DFT results

* GeAsSe in Pnna, Pd at an interstitial site (Pdᵢ): HSE distance from the Pd atom to its nearest neighbour, As (charge +2) 2.39 Å, distance from the Pd atom to its nearest neighbour, As (charge +1) 2.40 Å, distance from the Pd atom to its nearest neighbour, As (charge 0) 2.40 Å